Simulation summary

a vacuum-separated ZrO2 (111) slab containing 6 cation planes and constructed from the non-centrosymmetric orthorhombic structure (space group Pca2_1) (c-polarized, +P face with 1 extra OH⁻ and −P face with 1 extra H⁺, doped 1 Sr for Zr with 1 O vacancy per 46 Å² cell, dopants central) was studied in r2SCAN+rVV10 (remark: not checked against measurements; the doped film is only metastable), where its average effective coordination number of Sr equals 7.6, its mean strontium bond length ⟨d⟩ equals 2.494 Å, its average net Bader charge per Sr atom equals 1.60 e, its d_min(Sr–V_O) equals 4.13 Å and its change in bond vectors far from the dopant atoms (mean) equals 0.04 Å. The etch step H(g) → H (on its neighbour Ge), with the surface's Ge-Ge parted (the first reaction of H• near the Si-Ge back bond of (*Ge)(*Si)SiH2; once the site has reacted with 1 H2) on (100)-(2×1) Si0.5Ge0.5 with one H on each dimer atom (near the site: one Ge atom starts bonded to Si at 2.39, Ge at 2.43, Ge at 2.44, Ge at 2.45 Å, 1.22 nm² cell) was studied in RPBE//r2SCAN+rVV10 (remark: not checked against measurements; one random arrangement of the alloy), where its energy of the product relative to the separated reactants equals -0.82 eV. Within ωB97M-V/SMD//B3LYP-D4, the fourth intermediate in the aqueous cleavage of the Si-N bond of SiF3-NHSiH3 (a cluster model of silicon nitride) by acid hydrolysis with H3O⁺ (2 further explicit waters, etchant at 1 mol/L, associative path; at this point: adduct) is found to have a Wiberg bond index (WBI) for the Si-N bond to the departing group of 0.46, a q_IAO(central Si) of 2.02 e, a partial charge on the leaving nitrogen from intrinsic atomic orbital analysis of -0.95 e and a Wiberg bond order (WBO) of the new silicon–oxygen bond of 0.68. the bound product complex of Pt(acac)2 reacting with SiH2I2 in the gas phase to Pt(acac)I and SiH2IOC(CH3)(CHC(CH3)(O)) (singlet; acac: acetylacetonate) was studied in ωB97X-D3(BJ), where its ΔS(298 K, 1 bar) relative to separated reactants equals -186.6 J/(mol K), its r(Pt–I) for the extra bond linking the two reactants equals 2.61 Å, its MBO(Pt–I) for the additional bond between reactants 1 and 2 equals 0.61, its r(Pt–Si) for the extra bond linking the two reactants equals 2.25 Å, its MBO(Pt–Si) for the additional bond between reactants 1 and 2 equals 0.90 and its r(Pt–H) for the extra bond linking the two reactants equals 1.65 Å. Within PBE0-D3(BJ)/SMD//B3LYP-D4 with no outer waters, the aqueous conversion of [Ce(HPO4)(H2PO4)(H2O)4] (distorted pentagonal bipyramidal, doublet, ligand bound by 3 phosphoryl O, protonated at phosphoryl O ×3) to [Ce(HPO4)(H2PO4)(H2O)6] (dodecahedral, doublet, ligand bound by 2 phosphoryl O, protonated at phosphoryl O ×3) (balanced by liquid water; ligand, in any protonation state: phosphate) (remark: not checked against measurements) is found to have a standard-state Gibbs free energy change (25 °C) of 20.2 kJ/mol. Within PBEsol on HSE06 geometries, S on O's site next to S on O's site in alpha-quartz SiO2 in P3221 (charge +1, spin 1/2, about C2 symmetry, nucleus: Si with 3 O at 1.59 to 1.60 Å and 1 S at 2.15 Å, 2.15 Å from the atom with the most spin, mean of 2 alike) is found to have a net spin within the atom's Voronoi cell of 0.014 electrons. Within rev-vdW-DF2, the reaction ScCp2Cl* → ScCpCl* + (Cp)* on Sc/Si-terminated ScSi(010) (axes c < a < b) (remark: this method puts whole depositions too far uphill) is found to have a reaction energy E_rxn, non-interacting separate adsorbates of -0.01 eV. Within DFT (LDA), monolayer ZrSSe on monolayer PtSe2, Se-Zr-S from the bottom, in AbC BcA stacking (stacking order: bottom → top, anions: uppercase, in-plane lattices: strained to match) (remark: not checked against measurements) is found to have a total energy relative to the AbC AbC-stacked bilayer of 55.01 meV per unit cell, an interlayer separation measured between the facing planes of atoms of 2.971 Å, an electrostatic potential jump from the vacuum below to the vacuum above of 12.7 mV, an interlayer shear phonon frequency with the layers treated as rigid of 11.9 cm⁻¹ and an ω_LBM (rigid layers) of 32.3 cm⁻¹. Within hybrid DFT (HSE06), a Si vacancy near the 4H-SiC/nitrided SiO2 interface, polar faces (3.8 Å into the 4H-SiC from interface 2, the C face, (000-1), of 4H-SiC against nitrided SiO2, at a site bonded to 4 C, Fermi level at the VBM of 4H-SiC, against Si) (remark: one site in one model; not checked against measurements) is found to have a formation energy, charge state -1 of 9.38 eV, a formation energy, charge state -2 of 11.81 eV, a formation energy, charge state -3 of 14.64 eV and a formation energy, charge state -4 of 18.06 eV. Hf on Mg's site in MgO in Fm-3m (charge +1, 1 unpaired electron, no free-carrier scattering, 1e20 defects/cm³) was studied in r2SCAN + T-matrix and Boltzmann transport (remark: this method missed its lab check on dopants that give free carriers; the defect's scattering is probably a little low; leaves out scattering by the defect's spin or reorientation), where its average inverse relaxation time for phonon-defect scattering at 2 THz (force-constant change ΔK only) equals 1.5 ns⁻¹, its average inverse relaxation time for phonon-defect scattering at 3 THz (force-constant change ΔK only) equals 9.7 ns⁻¹, its average inverse relaxation time for phonon-defect scattering at 4 THz (force-constant change ΔK only) equals 37 ns⁻¹, its average inverse relaxation time for phonon-defect scattering at 6 THz (force-constant change ΔK only) equals 68 ns⁻¹, its average inverse relaxation time for phonon-defect scattering at 8 THz (force-constant change ΔK only) equals 75 ns⁻¹ and its average inverse relaxation time for phonon-defect scattering at 12 THz (force-constant change ΔK only) equals 160 ns⁻¹. The v_{O}–Al_{Si} pair in zircon-type hafnium silicate (charge 0, Cs symmetry, local vibrational mode: the 2nd highest of 2, mainly a stretch of O-Al, in a phonon gap) was studied in PBEsol at r2SCAN's lattice (remark: its lab check passed, but had no case like this), where its harmonic wavenumber equals 804 cm⁻¹. Within DFT (r2SCAN), the C_{i}–Mg_{Si} pair in 4H-silicon carbide (4H polytype, charge state +1, point group Cs) is found to have a smallest bond length r(C–C) in the defect center of 1.516 Å, a mean Mg–C distance (defect Mg to 2 C neighbours) of 1.901 Å and a total spin moment m_spin of 1 Bohr magnetons. The point defect Hf_{Al} in luzonite Ga3AlAs4 in P-43m, no. 215 (ordered alloy, elemental reference states for all atomic chemical potentials) was studied in r2SCAN with HSE06 band edges (remark: not checked against measurements), where its formation energy (E_F = E_g/2) equals 0.97 eV and its equilibrium charge state for a mid-gap Fermi level equals 1 e. An In atom (bonded to 4 O and 1 H; to 5 O without the defect; 1.88 Å from the defect) at an O vacancy holding one H (charge -1; as H on metal; the missing O was bonded to 3 In and 1 Zn; nearest metals Zn at 1.7 Å, In at 1.9 Å, In at 2.7 Å, Zn at 3.1 Å and In at 3.2 Å) in amorphous In-Ga-Zn-O (In:Ga:Zn = 5:1:6) was studied in LAK on r2SCAN geometries (remark: such values missed their lab check, which had only other elements; a learned potential made the glass; metals trap two of the electrons, and in HSE06 such forms are almost never as stable as charge +1), where its ¹¹⁵In C_Q equals 221 MHz. A Zn atom (with a share of the trapped electrons; neighbours O at 2.00, 2.06 and 2.16 Å; nearest metal Zn at 2.53 Å; 6.23 Å from the defect) at interstitial H (charge -1; as a hydroxyl; nearest metals Ga at 2.5 Å, In at 2.7 Å, In at 3.0 Å, Ga at 3.1 Å and Zn at 3.1 Å) in amorphous In-Ga-Zn-O (In:Ga:Zn = 1:2:1) was studied in LAK on r2SCAN geometries (remark: such values missed their lab check; a learned potential made the glass; it may ionize in a larger cell; metals trap two of the electrons, and in HSE06 such forms are almost never as stable as charge +1), where its ⁶⁷Zn quadrupolar coupling constant C_Q equals 19.9 MHz and its quadrupolar asymmetry equals 0.85. a CuInP2S6-type monolayer of CuInP2Se6 (at -1% biaxial strain, relaxed from a polar start, dipole pointing up) was studied in DFT (r2SCAN) (remark: not checked against measurements), where its lattice parameter a equals 6.383 Å, its geometric thickness (between the outermost planes of atomic centers) equals 3.53 Å, its vertical electric polarisation P_2D (upwards taken as positive) equals 3.43 pC/m, its electrostatic potential step ΔV (upper minus lower vacuum) equals 0.387 V and its mean in-plane 2D stress, tensile-positive convention equals -0.90 N/m.